Simulation summary

| crystal | space group | functional | result |
|---|---|---|---|
| barium copper aluminum germanide BaCuAlGe2 | I-4m2 | r2SCAN | interband contribution to ε2 at 3 eV 16; interband contribution to ε2 at 5 eV 8.0 |
| Lu3SbO7 | P-1 | r2SCAN | ΔEf -3.2 eV/atom |
| K2ZnSiSe4 | Fddd | r2SCAN+rVV10 shifted to the HSE06 gap | RI (long-wavelength limit) 2.14; electronic contribution to the dielectric constant 4.56; refractive index at a wavelength of 589 nm 2.23; long-wavelength Δn 0.121; Δn(589 nm) 0.135; V-number 17 |
| rubidium indium bromide RbInBr6 | P1 | r2SCAN+rVV10 | mean Bader basin volume V_Bader of Rb 30.1 Å^3; mean Bader basin volume V_Bader of In 18.7 Å^3; mean Bader basin volume V_Bader of Br 38.5 Å^3 |
| Co2Rh3 intermetallic | Immm | r2SCAN | net magnetic moment μ 0.0 μB/atom |
| β-thallium triborate | - | r2SCAN | calculated minimum vertical band gap in the presence of SOC 4.44 eV |
| ZrTa2Mo intermetallic | Immm | r2SCAN | unscreened Drude ħω_p 5.86 eV; minimum unscreened ħω_p over polarizations 5.05 eV; lowest volume plasmon energy Ep 13.59 eV; −ε1/ε2 at 633 nm 0.09; solar absorptance of an opaque sample 38 %; T_lum (film thickness 10 nm) 24 % |
| copper telluride Cu3Te4 | C2/m | r2SCAN | average volume per atom 26 Å^3/atom |
| lithium manganese zirconium sulfide Li2MnZrS4 | P2/m | r2SCAN | average volume per atom 18 Å^3/atom |
| Ca2ScMn6Si6 | I4/mmm | r2SCAN | relative change in magnetic moment per unit volumetric strain, (dM/M)/(dV/V) 0.88; bulk modulus 79.8 GPa |
| potassium mercury oxide K6Hg2O | Fm-3m | r2SCAN | reflection dip wavelength λ_dip 420 nm; reflectance at the dip minimum 8 % |
| ZrSbS4 | C2/m | r2SCAN+rVV10 | reflection dip wavelength λ_dip 420 nm; reflectance at the dip minimum 22 % |
| hafnium zirconium palladium phosphide Hf2ZrPd4P4 | Pm | r2SCAN | 5d-projected electron count per Hf site in the occupied bands 3.0; EF-referenced center of mass of the occupied Hf 5d partial DOS -3.41 eV; 4d-projected electron count per Zr site in the occupied bands 3.1; EF-referenced center of mass of the occupied Zr 4d partial DOS -3.26 eV; 4d-projected electron count per Pd site in the occupied bands 9.2; EF-referenced center of mass of the occupied Pd 4d partial DOS -4.00 eV |
| Pd9Cu2Bi intermetallic | P4/mmm | r2SCAN | reflectance (λ = 450 nm) 60 %; reflectance (λ = 550 nm) 64 %; reflectance (λ = 633 nm) 66 %; reflectance (λ = 650 nm) 67 % |
| hafnium aluminum carbide Hf4AlC3 | P63/mmc | r2SCAN | average volume per atom 15 Å^3/atom |
| La2Cu3ZnAl4 intermetallic | P-4m2 | r2SCAN | shortest Cu–Al bond length 2.48 Å; shortest Zn–Al bond length 2.54 Å; shortest La–Al bond length 3.26 Å |
| calcium vanadium oxide CaV2O4 | R3m | r2SCAN+U | 3d-projected electron count per V site in the occupied bands 3.1; occupied V 3d band center relative to the valence band maximum -2.45 eV; 2p-projected electron count per O site in the occupied bands 5.1; occupied O 2p band center relative to the valence band maximum -4.22 eV |
| Na7Al2Sb5 | P21/m | r2SCAN+rVV10 | electron DOS effective mass 0.85 m_0; conduction-band effective DOS at 300 K 2e+19 per cm³; energy offset of the second conduction band from the first 0.54 eV; hole effective mass 0.81 m_0; effective hole mass for density of states calculations 1.4 m_0; NV (300 K) 4e+19 per cm³ |
| hafnium nickel palladium arsenide Hf3Ni3PdAs4 | Pm | r2SCAN | shortest Ni–As bond length 2.35 Å; shortest Pd–As bond length 2.52 Å; shortest Hf–As bond length 2.59 Å |
| Sc4NiZn2Ga intermetallic | R-3m | r2SCAN | Sc 3d PDOS at EF (states/eV/Sc atom) 0.76; Ni 3d PDOS at EF (states/eV/Ni atom) 0.47; Zn 3d PDOS at EF (states/eV/Zn atom) 0.015; Ga 4s PDOS at EF (states/eV/Ga atom) 0.008; Ga 4p PDOS at EF (states/eV/Ga atom) 0.26 |
| TaCoRhZn intermetallic | F-43m | r2SCAN | calculated band gap with SOC 0.00 eV |
| Sr4Ca3Sn3N2 | Cmmm | r2SCAN | mean atoms-in-molecules (AIM) charge on Sr 1.32 e; mean atoms-in-molecules (AIM) charge on Ca 1.36 e; mean atoms-in-molecules (AIM) charge on Sn -1.75 e; mean atoms-in-molecules (AIM) charge on N -2.05 e |
| NiCu5 | Cm | r2SCAN | mean interband ε″ (800–2500 nm) 31 |
| Ti3Rh2Cu | P4/mmm | r2SCAN | unscreened Drude ħω_p 3.58 eV; minimum unscreened ħω_p over polarizations 1.69 eV; lowest volume plasmon energy Ep 12.75 eV; −ε1/ε2 at 633 nm 0.14; solar absorptance of an opaque sample 43 %; T_lum (film thickness 10 nm) 35 % |
| Sr2PdAuIn4 intermetallic | Amm2 | r2SCAN | spectral width of the indefinite-permittivity range 0.00 eV; mean interband ε″ (800–2500 nm) 33 |
| zirconium niobium telluride ZrNbTe4 | C2/m | r2SCAN+rVV10 | average volume per atom 29 Å^3/atom |
| Pt3Sb2 | Ibam | r2SCAN | colour parameter L* 78; color coordinate a* 1; CIE 1976 b* coordinate 3; chroma in the CIE L*a*b* colour space 4 |
| GaTeI | P21/c | r2SCAN+rVV10 | principal component of the electric field gradient at the gallium site 1.39 ×10²¹ V/m²; electric field gradient asymmetry η at the gallium nucleus 0.48; abs(CQ) for Ga 5.76 MHz; highest Ga NQR frequency 2.99 MHz; principal component of the electric field gradient at the tellurium site -22.0 ×10²¹ V/m²; electric field gradient asymmetry η at the tellurium nucleus 0.34 |
| Y6SnSe2S3 | C2/m | r2SCAN | mean Bader basin volume V_Bader of Y 16.0 Å^3; mean Bader basin volume V_Bader of Sn 38.2 Å^3; mean Bader basin volume V_Bader of Se 32.1 Å^3; mean Bader basin volume V_Bader of S 28.0 Å^3 |
| Pd2CuAl intermetallic | Fm-3m | r2SCAN | mean Bader basin volume V_Bader of Pd 18.4 Å^3; mean Bader basin volume V_Bader of Cu 11.0 Å^3; mean Bader basin volume V_Bader of Al 6.4 Å^3 |
| Pr2Mo4O15 | P-1 | r2SCAN | electron DOS effective mass 14 m_0; conduction-band effective DOS at 300 K 1.3e+21 per cm³; energy offset of the second conduction band from the first 0.23 eV; hole effective mass 15 m_0; effective hole mass for density of states calculations 11 m_0; NV (300 K) 9.4e+20 per cm³ |
| sodium aluminum selenide Na2Al2Se3 | C2/m | r2SCAN | shortest Al–Se bond length 2.44 Å; shortest Na–Se bond length 2.97 Å |